Computed values

At the HSE06@PBE level, tin carbide (SnC) (space group P63mc) (under uniaxial strain of +1.6% in the [11-20] direction, other dimensions fixed) shows a calculated minimum direct band gap of 1.450 eV.
At the LDA level, V2NbS2Se4 (space group P3m1) (nonmagnetic calculation) (remark: doubtful: the average over energy may be far from the value at the Fermi level itself, and can even change the other way) shows a DOS within ~0.4 eV of E_F of 0.780 states/eV per atom.